DFT results

1. amorphous InGaZnO4 (cooled at 270 K/ps), O atom (neighbours Ga at 1.86 Å (which has 5 O), In at 2.16 Å (6 O), In at 2.22 Å (5 O); 2.62 Å from the defect) at interstitial H (charge -1; as H on metal; nearest metals Zn at 1.6 Å, In at 2.1 Å, Ga at 2.3 Å, Ga at 2.9 Å and Ga at 3.0 Å): DFT-r2SCAN (remark: not checked against measurements; a learned potential made the glass; usually not the lowest form at this charge; without the cell's charged background, about 0.2 eV higher per unit of positive charge; with the core hole its sign may differ) initial-state O 1s binding energy relative to the average for oxygen in the defect-free film -0.09 eV, initial-state O 1s core-level binding energy shift relative to the same atom in the defect-free structure -0.39 eV